{"compound": "In5GaAs6", "space_group": "P31m", "method": "DFT-PBEsol", "mean atomic volume [Å³/atom]": 27.2}